Calculated properties

r²SCAN+D4 run on AlSb (aluminum antimonide) in F-43m, No. 216 finished: static k value = 11.4 [observed: static permittivity = 11.5]